r²SCAN+rVV10 run on monoclinic P21/c phase of Hf0.25Zr0.75O2 with 6.25% uncompensated vacancies on the O sublattice, stress-free, Zr24Hf8O60 SQS supercell, one configuration (remark: not checked against measurements) finished: shortest edge of the pseudocubic cell = 5.102 Å, middle edge of the pseudocubic cell = 5.222 Å, longest edge of the pseudocubic cell = 5.250 Å
r²SCAN+rVV10 run on cubic (B1) GaN with 8.33% cation-site Mg and 8.33% anion-site O substitution, stress-free, Ga44Mg4N44O4 SQS supercell, one configuration finished: volume per cation site = 18.73 Å³
rev-vdW-DF2 run on Co(iPr-amd) adsorbed on Co/Si-terminated CoSi(100), iPr-amd: N,N'-diisopropylacetamidinate finished: net Bader charge on the adsorbate = -0.81 e, work function change on adsorption (one adsorbate per 1.56 nm²) = -1.15 eV, highest harmonic wavenumber of the adsorbate = 3111 cm-1
DFT-HSE06 run on Si dangling bond (backed by two N and one O) with As in place of the Si near the interface of SiO2 on Si3N4, at a depth of 0.7 Å in amorphous Si3N4 from interface 2 (remark: one site in one model; this method missed its lab check) finished: isotropic As-75 hyperfine coupling of the atom with the most spin (charge state -1) = 61.7 MHz
r²SCAN with HSE06 band edges + a hydrogenic model with r²SCAN's band mass run on zinc-blende SiC, Ta_{C} (remark: spin-orbit coupling matters here, and is left out; less sure for a partly filled d or f shell) finished: transition level above valence band (+1/0) = 2.19 eV, transition level below conduction band (+1/0) = 0.04 eV
LAK on r²SCAN geometries run on non-crystalline In–Ga–Zn oxide with [In]:[Ga]:[Zn] = 3:1:2, O atom (bonded to 1 In, 1 Ga and 2 Zn at 1.86 to 2.42 Å), undefected host, quenched structure no. 5 (remark: such values missed their lab check; a learned potential made the glass) finished: quadrupole coupling C_Q of ¹⁷O = 3.48 MHz
LC-ωPBE-D3(BJ)/SMD//B3LYP-D4 run on aqueous-phase Si–H scission by HF2⁻ in the Si(SiH3)F2-H cluster model of Si, 1 M etchant, 3 more waters treated explicitly, associative channel (remark: this method missed its lab check) finished: Gibbs energy of the product complex relative to the separated reactants (25 °C) = -105.9 kJ/mol
harmonic transition-state theory on optB88-vdW//rev-vdW-DF2 run on reaction TiCpCl3* + H* → TiCpCl2* + HCl* on Al-terminated Al3Ti(110) (remark: the same calculation in rev-vdW-DF2 missed its lab check on barriers; only an estimate, as no saddle converged) finished: log10 of the forward rate constant in s⁻¹ (200 °C, per site at unit coverages) = 2.6, log10 of the forward rate constant in s⁻¹ (300 °C, per site at unit coverages) = 4.3, log10 of the forward rate constant in s⁻¹ (400 °C, per site at unit coverages) = 5.5, log10 of the backward rate constant in s⁻¹ (300 °C, per site at unit coverages) = 8.9
a collision-limit estimate on r²SCAN-D4//PBE0-D3(BJ) with Lindemann falloff run on the gas-phase reaction TiF3 → TiF2 + F (remark: not checked against measurements) finished: log10 of an upper bound on the rate constant in s⁻¹ (300 °C, in 100 Pa of N2) = -42.4
ωB97M-V//ωB97X-D3(BJ) run on gaseous HF, name: hydrogen fluoride finished: change in the cation's energy on relaxing from the neutral's geometry = -0.17 eV
ωB97M(2)//PBE0-D3(BJ) run on gas-phase reaction Ti(OH)4 → Ti(OH)3 + OH (remark: not checked against measurements) finished: bond dissociation enthalpy at 298 K = 438.3 kJ/mol
ωB97M-V//ωB97X-D3(BJ) run on the gas-phase dissociation Mo(CO)2⁺ → Mo(CO) + CO⁺ (remark: not checked against measurements) finished: dissociation energy at 0 K = 9.19 eV
DFT-r2SCAN run on N dangling bond (backed by three Ga) with added H near the interface of SiO2 on GaN(1-100), GaN side of interface 2, d = 0.9 Å (remark: one site in one model; a lower structure may be missing; not checked against measurements) finished: binding energy (positive if bound) relative to a free H atom (charge 0 before and after) = 4.94 eV, binding energy (positive if bound) relative to a free H atom (Fermi level at the VBM of GaN) = 4.94 eV, binding energy (positive if bound) relative to a free H atom (Fermi level at mid-gap of GaN) = 4.69 eV, binding energy (positive if bound) relative to a free H atom (Fermi level at the CBM of GaN) = 3.51 eV
HISS run on V_O near the nitrided SiO2/polar-face 4H-SiC interface, nitrided SiO2/4H-SiC(000-1) interface 2 (C face), 4.3 Å into the a-SiO2, site coordinated by 2 Si (remark: one site in one model; not converged with the cell's size; the same calculation in HSE06 missed its lab check) finished: effective correlation energy U (charge +1) = -1.53 eV
rev-vdW-DF2 run on clean ruthenium (0001) surface, ordered monolayer of the phosphonic acid C6H7O3P (R-PO(OH)2 → RPO3H* + ½ H2, R = phenyl), molecules packed at 3.97 per nm², 2 to a cell (remark: this kind of calculation missed its lab check; such changes were mostly too negative) finished: change in work function on coating = -2.68 eV
ωB97M-V//ωB97X-D3(BJ) run on gas-phase ion-pair dissociation e⁻ + MoO2ClI → MoOClI⁺ + O⁻ + e⁻ (remark: not checked against measurements) finished: thermochemical threshold energy at 0 K = 13.31 eV
HSE06 band edges on the r²SCAN+rVV10 line-up run on shorted Hf0.5Zr0.5O2-based FeCAP (Pca21 phase, (111) orientation) with VN(111) electrodes terminated by nitrogen, tFE = 6 cation layers, ordered cations, B1-VN strained to the FE lattice, abrupt monodomain model, P vs. cubic fluorite (remark: this method missed its lab check; the electrode is strained by up to 6.9%; an electrode reconstructed) finished: electron barrier (interface that the polarization points away from) = 2.08 eV, electron barrier (interface that the polarization points toward) = 1.93 eV, hole barrier (interface that the polarization points away from) = 3.65 eV, hole barrier (interface that the polarization points toward) = 3.80 eV
r²SCAN on r²SCAN+rVV10 geometries run on gaseous bis(1-dimethylamino-2-methyl-2-propoxo)germanium (Ge(dmamp)2), C atom (bonded to 3 H and C; the lower in binding energy of 2 such; one of 2 alike), molecule in vacuo finished: Bader charge of C (ground state) = -0.05 e, Bader charge of C (with the core hole, counting its charge) = -1.11 e, range of the initial-state C 1s shifts over the like atoms (highest less lowest) = 0.05 eV
r²SCAN+rVV10 with PBEsol's Born charges and ε∞ run on perovskite SrTiO3 with 1 Y for Ti and 1 Ta for Ti in 4 formula units, lowest arrangement found, stress-free, space group P1, pseudocubic axes a ≤ b ≤ c, single domain at 0 K and fixed strain (remark: this method missed its lab check; the cell is polar, so this may be a frozen ferroelectric's response; omits the quantum motion that keeps real SrTiO3 non-polar) finished: lowest principal static permittivity = 28.7, middle principal static permittivity = 36.4, highest principal static permittivity = 86.1
scalar-relativistic r²SCAN run on H + Ge system (two neutral atoms in free space), lowest state found, impact parameter b = 0, vs. Ecm (remark: not checked against measurements) finished: distance of closest approach (at 1 eV) = 1.085 Å, distance of closest approach (at 3 eV) = 1.013 Å, distance of closest approach (at 10 eV) = 0.863 Å, distance of closest approach (at 30 eV) = 0.670 Å, distance of closest approach (at 100 eV) = 0.4436 Å, distance of closest approach (at 300 eV) = 0.2885 Å
B3LYP-D4/C-PCM with 12 explicit outer waters run on [InF6]³⁻ trianion in the aqueous phase, octahedral, S = 0 finished: mean bond length from In to F = 2.114 Å, number of hydrogen bonds donated to the outer waters = 0.00, number of hydrogen bonds accepted from the outer waters = 10
ωB97M-V//r²SCAN+rVV10 run on amorphous SiO2 with 4.1 OH per nm², carrying the product of Ru(chd)(CO)3 → Ru(chd)(CO)2* + CO, reaction Ru(chd)(CO)2* + H2 → Ru(chd)(CO)(H2)* + CO (with the co-reactant's H-H bond parted), 1.45 nm² periodic slab model (remark: not checked against measurements; one patch of a glass that a learned potential made; the precursor's own reaction is doubtful; the slab has a lower form) finished: reaction energy (from the separated reactants to the adsorbed products) = 0.81 eV, reaction energy (from the separated reactants to the separated products) = 0.95 eV, desorption energy of the gaseous product = 0.14 eV
harmonic transition-state theory on rev-vdW-DF2 run on C–O bond scission in CO* to give C* + O* on the Mo(110) surface precovered with 7.1 CO/nm², periodic surface cell of 1.12 square nanometres (remark: this method missed its lab check on clean surfaces' barriers; the layer rearranges into a higher form than its reference, and a lower one may exist; the barrier may be too high, as the path starts above the reactants' lowest state) finished: log10 of the backward rate constant in s⁻¹ (300 °C, per site at unit coverages) = -11.3
HSE06 on r²SCAN geometries run on indium-doped 4H-SiC (P6_3mc) containing 1.3×10²¹ cm⁻³ of substitutional In_Si (2.78% of that sublattice), r2SCAN cell dimensions of the dopant-free crystal, periodic neutral dopants, h site 4-fold coordinated by C, local point group 3m, spin-orbit effects excluded (remark: not checked against measurements; another form is close in energy, and other methods may prefer it; its carriers are neither clearly free nor bound) finished: shift of the conduction band edge on doping (aligned at the host's cores) = 0.079 eV, spectral weight kept by the conduction band edge = 97 %, share of the conduction band edge on In = 1.5 %, spin splitting of the conduction band edge (minority minus majority) = 0.011 eV
RPBE//rev-vdW-DF2 run on *Al(CH3CH(CH2)CH3)3Cl → *Al(CH3CH(CH2)CH3)3 + *Cl on IrAl(110) (Al/Ir termination) (remark: this method puts whole depositions too far uphill; a bond is so stretched that an adsorbate may be little more than its pieces) finished: reaction energy (each species adsorbed separately) = 0.07 eV
r²SCAN+rVV10//rev-vdW-DF2 run on adlayer of dmap on Ni/Si-terminated NiSi(111), 1.16 nm² cell, dmap: 1-dimethylamino-2-propoxide (remark: not checked against measurements; may be far too high, as forms that rebuild the surface were set aside) finished: mean formation energy per adsorbate (5.2 per nm², against CH4(g), H2O(g), NH3(g) and H2(g)) = 5.18 eV
HSE06+rVV10 on r²SCAN+rVV10 geometries run on one Al atom on a free-standing pristine MoTe2 monolayer with the trigonal prismatic 1H structure (remark: the same calculation in r2SCAN+rVV10 missed its lab check) finished: binding energy (at its deepest site, against the free atom, positive if bound) = 2.56 eV, energy relative to the free atom (at the transition state for passing through) = -0.11 eV
PBE0-D3(BJ) run on gaseous GeH3(NCO) finished: dipole moment = 2.98 D, HOMO energy = -8.40 eV, calculated HOMO-LUMO gap = 7.87 eV, zero-point energy = 96.8 kJ/mol, standard entropy at 298 K = 318 J/(mol K), harmonic wavenumber of the strongest infrared band = 2374 cm-1
ωB97X-D3(BJ) run on gaseous CH2ClCH2Cl⁻, doublet, in loosely held pieces, anion of: 1,2-dichloroethane finished: least positive Hirshfeld charge on one Cl atom = -0.75 e, most positive Hirshfeld charge on one Cl atom = -0.21 e, lowest Hirshfeld spin population on one Cl atom = 0.09, highest Hirshfeld spin population on one Cl atom = 0.12
DFT-r2SCAN run on non-crystalline In-Zn oxide of metal composition In:Zn = 2:1, Zn atom (bonded to 4 O; 3.68 Å from the defect) at an O vacancy holding one H (charge +1; as H on metal; the missing O was bonded to 3 In; nearest metals In at 1.8 Å, In at 2.1 Å, In at 3.5 Å, In at 3.6 Å and In at 3.6 Å) (remark: not checked against measurements; a learned potential made the glass; includes a lasting rearrangement of the glass; without the cell's charged background, about 0.2 eV higher per unit of positive charge; with the core hole its sign may differ) finished: initial-state Zn 1s binding-energy shift (relative to its element's mean in the defect-free film) = 0.29 eV, initial-state Zn 1s binding-energy shift (relative to the same atom without the defect) = 0.19 eV
RPBE on r²SCAN geometries run on Pd_Ta in a-Ta4N5, mean of the per-site values (remark: not checked against measurements; a learned potential made the glass; some hops differ from the host atom's; only 2 sites gave a value; sites were chosen for an easy hop of the host's atom) finished: activation energy of the vacancy hop relative to Ta's own (barrier difference less binding) = 0.47 eV
r²SCAN ΔSCF run on non-crystalline In–Ga–Zn oxide with [In]:[Ga]:[Zn] = 2:1:3, O atom (of a hydroxyl; neighbours In at 2.17 Å (which has 6 O), In at 2.28 Å (6 O), In at 2.46 Å (4 O); H at 1.051 Å; 1.05 Å from the defect) at interstitial H (charge -1; as a hydroxyl; nearest metals Zn at 2.4 Å, Zn at 2.5 Å, In at 2.6 Å, In at 2.6 Å and In at 2.7 Å) (remark: a learned potential made the glass; metals trap two of the electrons, and in HSE06 such forms are almost never as stable as charge +1; includes a lasting rearrangement of the glass; without the cell's charged background, about 0.2 eV higher per unit of positive charge) finished: core-level O 1s binding-energy shift (relative to its element's mean in the defect-free film) = 0.41 eV